Calculated properties

H2O2 on p(2×1)-O/W(110), 0.5 ML O in threefold hollows, undissociated, 0.88 molecules/nm² / r2SCAN+rVV10 (remark: at best metastable, as a reacted form is lower in r2SCAN+rVV10) / min. d(O–W), adsorbate O to surface W: 2.32 Å / maximum adsorption-induced O–O bond length change: 0.021 Å / largest change in O-H bond length on adsorption: 0.017 Å